Q: What does DFT (r2SCAN) give for a (02-21)-oriented surface of Sr4RhO6 in R-3c (terminated by O (out of Sr2O2) over Sr2Rh)?
A: The vacuum work function is 3.1 eV.

Task: estimate the hybrid DFT (HSE06) result for the Y-Sr pair (Y_Hf–Sr_Hf) in HfZrO4 in Pc (ordered alloy phase).
Answer: pair binding energy (Sr_Hf^{×} + Y_Hf′ -> (Sr_Hf–Y_Hf)′, energy released on pairing) 0.18 eV and pair binding energy (Sr_Hf′′ + Y_Hf′ -> (Sr_Hf–Y_Hf)′′′, energy released on pairing) -0.36 eV

Q: What does hybrid DFT (HSE06) give for a (100)-oriented surface of BaAl4Sb2O12 in I4/m (terminated by half a plane of Ba over 2 O, from the bulk band edges)?
A: The CBM depth below vacuum is 1.9 eV.

Task: estimate the hybrid DFT (HSE06) result for a (010)-oriented surface of Ca3La2Si4 in P2_1/c (terminated by CaLa over Si, from the bulk band edges).
Answer: ionization energy 2.5 eV

Q: What does hybrid DFT (HSE06) give for La on Ca's site next to O on F's site in CaF2 in Fm-3m (remark: the host may rearrange around La_Ca–O_F(-2))?
A: The metastable charge-state transition level (−/2−) referenced to the VBM is 9.19 eV and the metastable charge-state transition level (−/2−) under the CBM is 0.26 eV.

Q: What does r²SCAN+rVV10 with HSE06 band edges give for a N interstitial defect (N_i) in 2H-WS2 in P6_3/mmc?
A: The emission bandwidth at 300 K for electron capture by a center of charge 0 is 0.19 eV.

Task: estimate the hybrid DFT (HSE06) result for a (0001)-oriented surface of BaGa(BO3)F2 in P6_3/m (terminated by GaBO3 over F, from the bulk band edges).
Answer: ionization energy 8.6 eV

Q: What does hybrid DFT (HSE06) give for the (105) surface of Ba5Se4S in Immm (ending in Ba5Se4S over Ba5Se4S, from the bulk band edges)?
A: The ionization energy is 4.9 eV.

Task: estimate the DFT (r2SCAN) result for a neutral Be vacancy (V_Be) in Be2GeSiAs4 in I-4 (2a position, fractional coordinates 0, 0, 0, beryllium-rich environment).
Answer: unrelaxed defect formation energy 2.80 eV and change in total magnetic moment 0.0 μ_B

Q: What does DFT (r2SCAN) give for a random alloy of Cu2.25Ag0.75AsS4 in Pmn21?
A: The V/N is 19 Å³ per atom.

Q: What does r²SCAN+rVV10 give for a (10-10)-oriented surface of MgBr2 in P-3m1 (terminated by Br over Mg)?
A: The tensile surface stress τ averaged over in-plane directions is 0.4 N/m.

Q: What does DD-RSH-CAM give for a H interstitial defect (H_i) in Y5ScN6 in C2/m?
A: The charge-state transition level (+/0) referenced to the VBM is 1.07 eV and the charge-state transition level (+/0) under the CBM is 0.00 eV.